Calculated properties

Fe3Ni5 (No. 166), pressurized to 5 GPa by DFT-PBEsol → density of states within about 0.2 eV of the Fermi level 0.897 states/eV per atom, spin polarisation near the Fermi level -41.65 %, largest spin moment on one atom 2.414 μB
SbP5 (Cm) by DFT (LDA) → density of states within about 0.2 eV of the Fermi level 0.096 states/eV per atom
WCo2Ni (No. 123), uniaxially strained by +1.2% along [001] by DFT-PBEsol (remark: doubtful: the average over energy may be far from the value at the Fermi level itself, and can even change the other way) → density of states within about 0.2 eV of the Fermi level 0.530 states/eV per atom
Au2NiSn (No. 160) by PBEsol+SOC → density of states within about 0.2 eV of the Fermi level 0.562 states/eV per atom, mean Fermi velocity 5.943 10⁵ m/s
Pb2SnZnTe4 (No. 123), pressurized to 8 GPa by optB88-vdW → density of states within about 0.2 eV of the Fermi level 0.221 states/eV per atom
RhNi6Ag (P4/mmm), on the lattice of RhNi6Cu by DFT-PBEsol → density of states within about 0.2 eV of the Fermi level 1.414 states/eV per atom, spin polarisation near the Fermi level -46.65 %, largest spin moment on one atom 0.717 μB
Sc4PdNi3 (R-3m) by SCAN → density of states within about 0.2 eV of the Fermi level 0.654 states/eV per atom
Pt3HgIn2 (No. 123), +4.5% equibiaxial strain in (001) by DFT (r2SCAN) → density of states within about 0.2 eV of the Fermi level 0.392 states/eV per atom, mean in-plane stress, positive in tension 0.230 GPa